First-principles data

When Y₂CoMnO₆ (yttrium cobalt manganese oxide) (P2₁/c, #14) is calculated with r2SCAN+U, the main component Vzz of the EFG tensor at Mn is 1.22 ×10²¹ V/m², the Mn-site field-gradient asymmetry parameter is 0.44, the magnitude of the Mn quadrupole coupling constant is 9.74 MHz and the highest-frequency Mn NQR line is 2.82 MHz.
When Eu(H₂SO₄)₂(HSO₄)₂ (P-1, #2) is calculated with r2SCAN+rVV10, the electron effective mass m* is 0.58 m_e.